Compound, Symmetry, Case, Method, VBM depth below vacuum [eV]
indium iodide (InI2), "Pnna, no. 52", "(001) slab, slab thickness = 16.6 Å", r2SCAN, 6.3